Simulation summary

* amorphous In-Ga-O with In:Ga = 1:1, O atom (of a hydroxyl; neighbours Ga at 1.90 Å (which has 5 O), In at 2.08 Å (5 O); H at 0.966 Å; 0.97 Å from the defect) at interstitial H (charge +1; as a hydroxyl; nearest metals In at 2.5 Å, Ga at 2.5 Å, Ga at 2.7 Å, Ga at 3.1 Å and Ga at 3.1 Å), 1 eV broadening applied, energy calibrant: measured ZnO peak: r²SCAN with a full core hole (remark: not checked against measurements; a learned potential made the glass; includes a lasting rearrangement of the glass) cross section at the 1st of 2 maxima in the O K-edge NEXAFS spectrum 1.39 Mb, σ_peak (O K-edge, 2nd of 2 peaks) 0.56 Mb
* initially bare α-Al2O3(1-102), after adsorbing 0.8 HF per nm², 1.22 nm² cell: r²SCAN+rVV10 E_HOMO of the slab's top half (vs. vacuum level) -6.78 eV, E_LUMO − E_vac for the upper half of the slab -1.88 eV
* low-density a-InGaZnO4 (ρ = 5.53 g/cm³), H atom (neighbours Zn at 1.64 Å (which has 2 O), In at 2.01 Å (4 O); nearest O at 2.74 and 2.80 Å) at an O vacancy holding one H (charge 0; as H on metal; the missing O was bonded to 1 In and 2 Zn; nearest metals Zn at 1.5 Å, Zn at 2.2 Å, In at 2.3 Å, Ga at 3.0 Å and Zn at 3.4 Å): LAK on r²SCAN geometries (remark: a learned potential made the glass; it may ionize in a larger cell; this form is never the stable one in HSE06) s contribution to the local spin moment in the PAW sphere 0.032 electrons
* rearranged form of amorphous SiO2 with free OH, after adsorbing 5.5 HF per nm², removal of one surface atom as SiF4(g), 1.45 nm² cell: r²SCAN+rVV10 (remark: not checked against measurements; a rebuilt layer, which a real surface needn't reach; an upper bound; one patch of a glass that a learned potential made) lowest removal energy found among the sites, with any ligands supplied by the surface 1.57 eV